- beta-Ga2O3 [C2/m], Ge on Ga's site next to In on Ga's site, charge +1, on the Ga site with 4 O at 1.84 to 1.87 Å and the Ga site with 6 O at 1.94 to 2.07 Å: DFT-r2SCAN (remark: such values missed their lab check, which had only other elements) initial-state Ga 2p binding-energy shift from the perfect crystal (one atom 2.8 Å from the defect's centre, the lower in value of 2 sorts there) 0.40 eV, initial-state Ga 2p binding-energy shift from the perfect crystal (one atom 2.8 Å from the defect's centre, the higher in value of 2 sorts there) 0.51 eV, initial-state Ga 2p binding-energy shift from the perfect crystal (one atom 3.7 Å from the defect's centre) 0.49 eV, initial-state Ga 2p binding-energy shift from the perfect crystal (one atom 4.1 Å from the defect's centre) 0.50 eV, initial-state Ga 2p binding-energy shift from the perfect crystal (one atom 4.2 Å from the defect's centre) 0.19 eV, initial-state Ga 2p binding-energy shift from the perfect crystal (one atom 4.7 Å from the defect's centre) 0.23 eV